| Compound | System | Functional | ²⁷Al nuclear quadrupole coupling constant (NQCC) [MHz] | EFG asymmetry (Vxx − Vyy)/Vzz | Local spin population from Voronoi analysis [electrons] | s-projected spin magnetization within the atom's PAW sphere [electrons] | Spin-up minus spin-down p occupation in the atom's PAW sphere [electrons] | d-projected spin magnetization within the atom's PAW sphere [electrons] |
|---|---|---|---|---|---|---|---|---|
| w-aluminium nitride | hydrogen-magnesium pair (H_i–Mg_Al), charge +1, spin 1/2, about Cs symmetry, nucleus: Al with 4 N at 1.89 Å, 2.9 Å from the atom with the most spin | HSE | 0.99 | 0.42 | -0.004 | 0.001 | -0.001 | -0.001 |